First-principles data

We ran r2SCAN+rVV10 on a slab of AlN(0001) passivated with NH2 on ¾ of its uppermost Al atoms and NH3 on the remaining ¼, at an added HF coverage of 4.0 per nm² (1.00 nm² cell) (remark: from a provisional projection; the polar slab has an unscreened field) and found that its mean H-N ICOHP for added hydrogen bonded to 1 N is -8.79 eV and its mean ICOBI per H–N bond, added H with 1 N neighbours is 0.86.